DFT results

r2SCAN+rVV10 gives the reaction SiCl2(g) → SiCl2* (addition to dangling bonds; the Si atom bridges the two sites) at two bonded surface atoms (bare Si and bare Si) on otherwise hydrogen-covered silicon (110) surface (cell cross-section 1.25 nm² parallel to the surface) a length of the new Si-Si bond in the product (shorter of two) of 2.33 Å and a length of the new Si-Si bond in the product (longer of two) of 2.33 Å.